Computed values

Compound  Symmetry  Case  Functional  Remark  Result
TiZrCN  R3m  lattice fixed to that of HfZrCN  r2SCAN meta-GGA  -  basal-plane ρλ 10.15 10⁻¹⁶ Ω m²; ρλ product along [001] 10.85 10⁻¹⁶ Ω m²
Ir-In compound IrIn2  C2/m  biaxial ε∥ = +3%, (001) plane  r2SCAN meta-GGA  -  lowest optical phonon frequency at Γ (imaginary shown as negative) 86.32 cm^-1
Fr4Na4Te3Se  I4mm  +3% uniaxial strain along [110], other dimensions held  PET-MAD-S 1.6 (machine-learned potential)  without LO-TO splitting  highest Γ-point phonon frequency 181 cm^-1
ordered Rb0.5K0.5ZnP  P-3m1  -  revTPSS  -  E_f -0.4 eV per atom
Fr2CuAgTiS4  C222  +1% uniaxial strain along [010]  GGA-PBEsol  -  mean atomic volume 26 Å3/atom
CuAgCdSnS2Se2  P1  -  GGA-PBEsol  -  polycrystalline shear wave velocity 1.851 km s⁻¹; elastic Debye temperature θD 216.0 K
Sr3Sc2Ag2O5Se2  I4/mmm  -  MACE-MPA-0 (machine-learned potential)  -  lowest optical phonon frequency at Γ (imaginary shown as negative) -69.01 cm^-1
W-Al compound W5Al  P4/mmm  lattice fixed to that of Cr5Al  PET-OMat-S (machine-learned potential)  -  lowest optical phonon frequency at Γ (imaginary shown as negative) 118.1 cm^-1